PBE0-D3(BJ) gives the gas-phase reaction Li(dmap) → Li + dmap (dmap: 1-dimethylamino-2-propoxo) a d(Li-O) to the leaving ligand in the reactant of 1.695 Å, a d(Li-N) to the leaving ligand in the reactant of 2.028 Å, a Σ(Wiberg-Mayer bond orders) to the leaving ligand of 0.29, a QTAIM charge of the leaving ligand in the reactant of -0.90 e and a De to unrelaxed fragments of 427 kJ/mol.